{"compound": "monoclinic Li2ScTiS4", "space_group": "#10", "method": "r2SCAN", "Drude plasma frequency [eV]": 1.02, "rms band velocity at the Fermi level [×10⁵ m/s]": 2.22, "interconnect figure of merit ρλ [×10⁻¹⁶ Ω m²]": 113, "min. plasma freq. [eV]": 0.58, "maximum plasma frequency [eV]": 1.20, "ρλ product along the best axis [×10⁻¹⁶ Ω m²]": 77.3}
{"compound": "orthorhombic Nb3WMo8", "space_group": "#71", "method": "r2SCAN", "Drude plasma frequency [eV]": 6.76, "rms band velocity at the Fermi level [×10⁵ m/s]": 7.61, "interconnect figure of merit ρλ [×10⁻¹⁶ Ω m²]": 8.80, "min. plasma freq. [eV]": 6.57, "maximum plasma frequency [eV]": 6.90, "ρλ product along the best axis [×10⁻¹⁶ Ω m²]": 8.49}
{"compound": "tetragonal Ca4RhAg", "space_group": "#123", "method": "r2SCAN", "Drude plasma frequency [eV]": 2.97, "rms band velocity at the Fermi level [×10⁵ m/s]": 5.28, "interconnect figure of merit ρλ [×10⁻¹⁶ Ω m²]": 30.1, "min. plasma freq. [eV]": 2.88, "maximum plasma frequency [eV]": 3.01, "ρλ product along the best axis [×10⁻¹⁶ Ω m²]": 29.3}
{"compound": "hexagonal SrNiPt", "space_group": "#194", "method": "r2SCAN", "Drude plasma frequency [eV]": 2.08, "rms band velocity at the Fermi level [×10⁵ m/s]": 3.76, "interconnect figure of merit ρλ [×10⁻¹⁶ Ω m²]": 49.0, "min. plasma freq. [eV]": 1.98, "maximum plasma frequency [eV]": 2.13, "ρλ product along the best axis [×10⁻¹⁶ Ω m²]": 40.8}